Simulation summary

With DFT-HSE06, we obtain for Zn<sub>3</sub>In<sub>2</sub>VO<sub>8</sub>F [Cmc2<sub>1</sub>] a magnetic moment of 0.00 μB/atom.